TaNbN in P4/nmm, No. 129, uniaxially strained by +1.6% along [110], zero transverse strain
functional: PBEsol
⟨dNN⟩: 2.203 Å
distance from nitrogen to the closest atom in its first coordination shell: 2.202 Å
longest N–X distance (X = first-shell neighbor): 2.261 Å

CaAl₂HfO₆ in Imm2, No. 44, fixed SrAl₂HfO₆ cell
functional: PBE
⟨dNN⟩: 1.971 Å
average nearest-neighbor distance at the 5-coordinate Ca site: 2.393 Å

Sb₂S₃, two-dimensional structure, isotropic in-plane strain of +1.5%
functional: PBEsol
⟨dNN⟩: 2.508 Å
height difference Δz between the highest and lowest atoms: 4.813 Å
distance from antimony to the closest atom in its first coordination shell: 2.431 Å
longest Sb–X distance (X = first-shell neighbor): 2.901 Å

In₃ScAl₂N₆ in P31m, No. 157, uniaxially strained by -2.4% along [11-20], zero transverse strain
functional: PBE
⟨dNN⟩: 1.985 Å
distance from nitrogen to the closest atom in its first coordination shell: 1.881 Å
longest N–X distance (X = first-shell neighbor): 2.188 Å

La2ScInO6 in P21/c, +1.12% shear strain between [010] and [001]
functional: PBE
⟨dNN⟩: 2.191 Å
distance from lanthanum to the closest atom in its first coordination shell: 2.381 Å
longest La–X distance (X = first-shell neighbor): 3.038 Å

CsInNb₂O₇ in P4/mmm, No. 123, fixed CsLaNb₂O₇ cell
functional: PBEsol
⟨dNN⟩: 2.100 Å
average nearest-neighbor distance at the 12-coordinate In site: 2.654 Å

Cu₂S in I4₁/amd, No. 141, (001) in-plane biaxial strain of +2.25%, no out-of-plane cell relaxation
functional: PBEsol
⟨dNN⟩: 2.256 Å
distance from sulfur to the closest atom in its first coordination shell: 2.256 Å
longest S–X distance (X = first-shell neighbor): 2.256 Å

SnBrI in P3m1, No. 156, fixed PbBrI cell
functional: rev-vdW-DF2
⟨dNN⟩: 3.098 Å
average nearest-neighbor distance at the 6-coordinate Sn site: 3.126 Å

ordered Ge₀.₂Si₀.₈ in Cm, No. 8, fixed SnSi₄ cell
functional: PBE
⟨dNN⟩: 2.449 Å
average nearest-neighbor distance at the 4-coordinate Ge site: 2.495 Å

CdSeO₄ in Cmcm, No. 63, fixed ZnSeO₄ cell
functional: PBE
⟨dNN⟩: 1.755 Å
average nearest-neighbor distance at the 6-coordinate Cd site: 2.242 Å

Ta₂CrCN₂ in P-6m2, No. 187, fixed Ta₂WCN₂ cell
functional: PBEsol
remark: doubtful
⟨dNN⟩: 2.185 Å
average nearest-neighbor distance at the 6-coordinate Cr site: 2.122 Å

HfTaN₂ in P-6m2, No. 187, uniaxially strained by +1.5% along [0001], zero transverse strain
functional: PBEsol
⟨dNN⟩: 2.218 Å
distance from nitrogen to the closest atom in its first coordination shell: 2.203 Å
longest N–X distance (X = first-shell neighbor): 2.263 Å

Na₂GeO₃ in Cmc2₁, No. 36, (001) in-plane biaxial strain of +3%, no out-of-plane cell relaxation
functional: r2SCAN
⟨dNN⟩: 1.963 Å
distance from germanium to the closest atom in its first coordination shell: 1.737 Å
longest Ge–X distance (X = first-shell neighbor): 1.830 Å

Sc₂GeSiO₇ in Cm, No. 8, fixed In₂GeSiO₇ cell
functional: PBE
⟨dNN⟩: 1.784 Å
average nearest-neighbor distance at the 6-coordinate Sc site: 2.185 Å

ordered Ge₀.₁Si₀.₉ in Imm2, No. 44, sheared by +4.5% between the [100] and [001] axes
functional: PBEsol
⟨dNN⟩: 2.340 Å
distance from germanium to the closest atom in its first coordination shell: 2.366 Å
longest Ge–X distance (X = first-shell neighbor): 2.411 Å

inverse perovskite Ba₃PbO in Pm-3m, No. 221
functional: r2SCAN
⟨dNN⟩: 2.970 Å
lattice parameter a: 5.486 Å
average nearest-neighbor distance at the 2-coordinate Ba site: 2.743 Å
experiment: a = 5.459 Å (antiperovskite)

BN, sheet, +0.75% biaxial strain in its plane
functional: PBE
⟨dNN⟩: 1.461 Å
height difference Δz between the highest and lowest atoms: 0.000 Å
distance from boron to the closest atom in its first coordination shell: 1.461 Å
longest B–X distance (X = first-shell neighbor): 1.461 Å

CsGaSeTe in Pmm2, No. 25, fixed CsScSeTe cell
functional: PBE
⟨dNN⟩: 2.870 Å
average nearest-neighbor distance at the 4-coordinate Ga site: 2.681 Å

Ga6TeSe2S3, sheet, -0.8% uniaxial strain along a shortest lattice vector
functional: r2SCAN
⟨dNN⟩: 2.416 Å
height difference Δz between the highest and lowest atoms: 4.867 Å
distance from selenium to the closest atom in its first coordination shell: 2.429 Å
longest Se–X distance (X = first-shell neighbor): 2.436 Å
in-plane lateral strain: 0.204 %

C54 TiGe₂, sheared by +1.5% between the [001] and [010] axes
functional: PBEsol
⟨dNN⟩: 2.608 Å
distance from titanium to the closest atom in its first coordination shell: 2.608 Å
longest Ti–X distance (X = first-shell neighbor): 2.883 Å

ZrO₂ in P4₂/nmc, No. 137, uniaxially strained by +3% along [001], zero transverse strain
functional: PBEsol
⟨dNN⟩: 2.067 Å
distance from oxygen to the closest atom in its first coordination shell: 2.067 Å
longest O–X distance (X = first-shell neighbor): 2.067 Å

Ir₂CoNiSi₄ in Pm, No. 6, sheared by +5.4% between the [001] and [010] axes
functional: PBE
⟨dNN⟩: 2.340 Å
distance from silicon to the closest atom in its first coordination shell: 2.292 Å
longest Si–X distance (X = first-shell neighbor): 2.841 Å

ScPtNiSi2 in I4mm, on the lattice of LaPtNiSi2
functional: PBEsol
⟨dNN⟩: 2.514 Å
average nearest-neighbor distance at the 18-coordinate Sc site: 3.262 Å

rhombohedral perovskite LaGaO₃, (0001) in-plane biaxial strain of +2.4%, no out-of-plane cell relaxation
functional: PBE
⟨dNN⟩: 2.124 Å
distance from oxygen to the closest atom in its first coordination shell: 2.046 Å
longest O–X distance (X = first-shell neighbor): 2.046 Å

CdSnO₃ in C2/m, No. 12, fixed ZnSnO₃ cell
functional: PBEsol
⟨dNN⟩: 2.032 Å
average nearest-neighbor distance at the 4-coordinate Cd site: 2.144 Å

AgMn₄O₈ in R-3m, No. 166, uniaxially strained by +2.4% along [11-20], zero transverse strain
functional: PBEsol
⟨dNN⟩: 1.950 Å
distance from silver to the closest atom in its first coordination shell: 2.457 Å
longest Ag–X distance (X = first-shell neighbor): 2.488 Å

ordered SnS₀.₁₂₅Se₀.₅Te₀.₃₇₅ in Pm, No. 6, fixed Ge₈SSe₄Te₃ cell
functional: r2SCAN+rVV10
⟨dNN⟩: 2.739 Å
average nearest-neighbor distance at the 3-coordinate Sn site: 2.782 Å

SnPtTe₄ in P2/m, No. 10, (010) in-plane biaxial strain of -3%, no out-of-plane cell relaxation
functional: rev-vdW-DF2
⟨dNN⟩: 2.758 Å
distance from tin to the closest atom in its first coordination shell: 2.904 Å
longest Sn–X distance (X = first-shell neighbor): 2.978 Å

Y3TaO7 in C2221, +1.12% shear strain between [010] and [001]
functional: PBEsol
⟨dNN⟩: 2.087 Å
distance from yttrium to the closest atom in its first coordination shell: 2.195 Å
longest Y–X distance (X = first-shell neighbor): 2.428 Å

ZrPbPBr, two-dimensional structure, isotropic in-plane strain of +0.8%
functional: PBEsol
⟨dNN⟩: 2.657 Å
height difference Δz between the highest and lowest atoms: 7.415 Å
distance from lead to the closest atom in its first coordination shell: 2.652 Å
longest Pb–X distance (X = first-shell neighbor): 2.652 Å

AgGaSeTe in Cc, +2.4% biaxial strain in the (001) plane, other dimensions held
functional: PBEsol
⟨dNN⟩: 2.567 Å
distance from selenium to the closest atom in its first coordination shell: 2.474 Å
longest Se–X distance (X = first-shell neighbor): 2.663 Å

NiAs₂O₆ in P-31m, No. 162, (0001) in-plane biaxial strain of +2%, no out-of-plane cell relaxation
functional: PBE
⟨dNN⟩: 1.917 Å
distance from oxygen to the closest atom in its first coordination shell: 1.886 Å
longest O–X distance (X = first-shell neighbor): 1.886 Å